Computed values

CuSc3Zr2Te3 [P63/mcm]
functional: a learned potential, on a structure that the potential relaxed and DFT didn't
equilibrium volume V_0 from ML force field relaxation only (no DFT relaxation): 20.30 Å^3/atom
MLFF formation energy E_form of the MLFF-optimised structure without DFT re-optimisation: -0.766 eV atom⁻¹
ΔE_MLIP vs. competing phases (MLIP-relaxed, not DFT-relaxed): 151 meV atom⁻¹

MoCrP4 [Pmmn, no. 59]
functional: a learned potential, on a structure that the potential relaxed and DFT didn't
equilibrium volume V_0 from ML force field relaxation only (no DFT relaxation): 15.33 Å^3/atom
MLFF formation energy E_form of the MLFF-optimised structure without DFT re-optimisation: -0.372 eV atom⁻¹
ΔE_MLIP vs. competing phases (MLIP-relaxed, not DFT-relaxed): 120 meV atom⁻¹

MgGa2As2Te2Se2 [R-3m, no. 166]
functional: a learned potential, on a structure that the potential relaxed and DFT didn't
equilibrium volume V_0 from ML force field relaxation only (no DFT relaxation): 25.21 Å^3/atom
MLFF formation energy E_form of the MLFF-optimised structure without DFT re-optimisation: -0.469 eV atom⁻¹
ΔE_MLIP vs. competing phases (MLIP-relaxed, not DFT-relaxed): 163 meV atom⁻¹

Cu3ZnO4 [P4/m, no. 83]
functional: a learned potential, on a structure that the potential relaxed and DFT didn't
equilibrium volume V_0 from ML force field relaxation only (no DFT relaxation): 10.36 Å^3/atom
MLFF formation energy E_form of the MLFF-optimised structure without DFT re-optimisation: -0.854 eV atom⁻¹
ΔE_MLIP vs. competing phases (MLIP-relaxed, not DFT-relaxed): 169 meV atom⁻¹